DFT results

Calculations on K4Mo2O6S2·3H2O in C2/c with r2SCAN meta-GGA yield an average frequency weighted by the K partial VDOS of 115 cm^-1, an average frequency weighted by the Mo partial VDOS of 270 cm^-1, an average frequency weighted by the O partial VDOS of 387 cm^-1, an average frequency weighted by the H partial VDOS of 1665 cm^-1 and an average frequency weighted by the S partial VDOS of 213 cm^-1.
With HSE06+SOC, we obtain for SrAu2SnSe4 in I222 a σ/τ (undoped, 600 K) of 1.4e-05 ×10¹⁸ per Ω m s and a σ/τ (undoped, 900 K) of 0.0017 ×10¹⁸ per Ω m s.
With HSE06+SOC, we obtain for p-type carriers in BiMg2ScO6 in R3 a peak thermoelectric power factor per relaxation time at room temperature of 26 ×10¹⁰ W/(m K² s), a peak thermoelectric power factor per relaxation time at 600 K of 34 ×10¹⁰ W/(m K² s) and a peak thermoelectric power factor per relaxation time at 900 K of 34 ×10¹⁰ W/(m K² s).
Calculations on electrons as charge carriers in Mg2Ti3O8 in P63mc with HSE06+SOC yield a Seebeck coefficient at 900 K and a carrier concentration of 1e+18 cm⁻³ of -838 uV/K, a Seebeck coefficient at 900 K and a carrier concentration of 1e+19 cm⁻³ of -640 uV/K, a Seebeck coefficient at 900 K and a carrier concentration of 1e+20 cm⁻³ of -441 uV/K and a Seebeck coefficient at 900 K and a carrier concentration of 1e+21 cm⁻³ of -243 uV/K.
With r2SCAN+rVV10, we obtain for Rb2PtTe2 in Immm a highest phonon frequency ω_max of 185 cm^-1, a maximum longitudinal phonon frequency at the Gamma point of 185 cm^-1, a phonon band centre of 94 cm^-1, a θD (from mean phonon frequency) of 179 K, a width of the largest phonon bandgap of 0 cm^-1 and a phonon zero-point energy EZP of 17.4 meV/atom.
Calculations on NiTaO4 in I41md with r2SCAN+U and HSE06 yield an ε_inf of 7.04, an ε0 − ε∞ of 22.3, a refractive index (RI) of 2.65, a birefringence magnitude of 0.580, a sub-bandgap reflectance of 0.205 and an electronic dipole polarizability of 10.3 Å³ per formula unit.
Calculations on BaSrMgP2 in Cmc21 with r2SCAN+SOC yield a conductivity-to-relaxation-time ratio (undoped, a direction, 900 K) of 0.0034 ×10¹⁸ per Ω m s, a ratio of b-axis electrical conductivity to relaxation time at 900 K without doping of 0.00082 ×10¹⁸ per Ω m s and a σc/τ (undoped, 900 K) of 0.0014 ×10¹⁸ per Ω m s.
Calculations on Ba3Al4O9 in P-1 with r2SCAN meta-GGA yield a nearest-neighbour bond length d(Al–O) of 1.73 Å and a nearest-neighbour bond length d(Ba–O) of 2.48 Å.
With r2SCAN+U, we obtain for NiCr3(PO4)4 in Pm (remark: without LO-TO splitting) a highest-frequency Γ mode without LO–TO splitting of 1201 cm^-1.
Calculations on CuAl5Se8 in P-42m with r2SCAN meta-GGA yield a Cu c-axis RMS displacement at 298 K of 0.133 Å, a 298 K rms displacement ⟨u_⊥c²⟩^(1/2) of copper atoms of 0.138 Å, an Al c-axis RMS displacement at 298 K of 0.101 Å, a 298 K rms displacement ⟨u_⊥c²⟩^(1/2) of aluminum atoms of 0.097 Å, a Se c-axis RMS displacement at 298 K of 0.097 Å and a 298 K rms displacement ⟨u_⊥c²⟩^(1/2) of selenium atoms of 0.100 Å.
With r2SCAN meta-GGA, we obtain for Sr6GaRu2O12 in C2/m a phonon band centre of 286 cm^-1, a θD (from mean phonon frequency) of 548 K, a width of the largest phonon bandgap of 44 cm^-1, a phonon zero-point energy EZP of 53.1 meV/atom and a constant-volume specific heat capacity at 298 K of 0.441 J g⁻¹ K⁻¹.
Calculations on CrVF6 in R-3 with r2SCAN+U yield a root-mean-square displacement of Cr along one axis at 0 K of 0.038 Å, a root-mean-square displacement of V along one axis at 0 K of 0.038 Å and a root-mean-square displacement of F along one axis at 0 K of 0.061 Å.
Calculations on MnCrAsO6 in P42nm with r2SCAN+U yield a nearest-neighbour bond length d(As–O) of 1.83 Å, a nearest-neighbour bond length d(Mn–O) of 1.88 Å and a nearest-neighbour bond length d(Cr–O) of 1.94 Å.
Calculations on BaRuTeO6 in P312 (at 300 K) with r2SCAN meta-GGA yield a lattice thermal conductivity of 5.4 W m-1 K-1, a lattice thermal conductivity without isotope scattering of 5.4 W m-1 K-1, a κL at 100 nm grain size of 4.0 W m-1 K-1, a phonon thermal diffusivity Dph of 2.6 mm²/s, a volumetric heat capacity at constant volume of 2.05 MJ/(m³ K) and a heat-capacity-weighted anharmonic linewidth-to-frequency ratio in percent of 1.6.
With r2SCAN meta-GGA, we obtain for Li3Al(BO3)2 in P-1 a constant-volume specific heat capacity at 298 K of 1.10 J g⁻¹ K⁻¹.
With r2SCAN meta-GGA, we obtain for SrCaNF in R3m (remark: signs depend on the cell's orientation) a second harmonic generation (SHG) coefficient d31 of -15.4 pm/V, a second harmonic generation (SHG) coefficient d22 of -15.0 pm/V and a second harmonic generation (SHG) coefficient d33 of 0.51 pm/V.
With r2SCAN meta-GGA, we obtain for Ba2Fe2OSe2F2 in I4/mmm a highest phonon frequency ω_max of 412 cm^-1, a phonon band centre of 171 cm^-1, a θD (from mean phonon frequency) of 328 K, a width of the largest phonon bandgap of 14 cm^-1, a phonon zero-point energy EZP of 31.8 meV/atom and a constant-volume specific heat capacity at 298 K of 0.351 J g⁻¹ K⁻¹.
Calculations on Sr3Zn2P4 in C2/m with r2SCAN+SOC (remark: The undoped crystal's own electrons and holes change the coefficient by 10 μV/K or more up to 10²⁰ per cm³ at 300 K, up to 10²⁰ at 600 K and up to 10²⁰ at 900 K, and the second set's often at heavier doping and lower temperature too. Those values, of which some even have their sign reversed, hang on the overlap, and on giving electrons and holes the same relaxation time. r2SCAN can close a real gap. HSE06 gives these bands a gap of 0.26 eV) yield an intrinsic Seebeck coefficient along the least conductive principal axis at room temperature of 45 uV/K, an intrinsic Seebeck coefficient along the least conductive principal axis at 600 K of 64 uV/K and an intrinsic Seebeck coefficient along the least conductive principal axis at 900 K of 72 uV/K.
With r2SCAN meta-GGA, we obtain for ytterbium niobate in C2/c (300 K) an a-axis κph within one 100 nm crystallite of 4.2 W m-1 K-1, a single-grain lattice thermal conductivity κl (b axis, 100 nm grain) of 3.3 W m-1 K-1 and a single-grain lattice thermal conductivity κl (c axis, 100 nm grain) of 4.4 W m-1 K-1.
Calculations on Hg3AsS4Br in P63mc with r2SCAN meta-GGA yield a no of 2.727 and a refractive index for light polarized along the c axis of 2.196.
With r2SCAN meta-GGA, we obtain for YCrOTe2 in C2/m (300 K) a median group velocity of heat-carrying phonons along the direction of highest thermal conductivity of 1.6 km/s and a median lifetime of heat-carrying phonons along the direction of highest thermal conductivity of 9.9 ps.
With r2SCAN+U, we obtain for brownmillerite tetracalcium aluminoferrite (300 K) a lattice thermal conductivity of 2.8 W m-1 K-1, a lattice thermal conductivity without isotope scattering of 2.8 W m-1 K-1, a κL at 100 nm grain size of 2.5 W m-1 K-1, a phonon thermal diffusivity Dph of 1.1 mm²/s, a volumetric heat capacity at constant volume of 2.64 MJ/(m³ K) and a heat-capacity-weighted anharmonic linewidth-to-frequency ratio in percent of 4.4.
Calculations on p-type carriers in ZrMoO5 in C2/c with HSE06+SOC yield a Seebeck coefficient at 900 K and a carrier concentration of 1e+18 cm⁻³ of 738 uV/K, a Seebeck coefficient at 900 K and a carrier concentration of 1e+19 cm⁻³ of 539 uV/K, a Seebeck coefficient at 900 K and a carrier concentration of 1e+20 cm⁻³ of 340 uV/K and a Seebeck coefficient at 900 K and a carrier concentration of 1e+21 cm⁻³ of 132 uV/K.
With r2SCAN+rVV10, we obtain for Cs2SiSe4 in C2/m a constant-volume specific heat capacity at 298 K of 0.269 J g⁻¹ K⁻¹.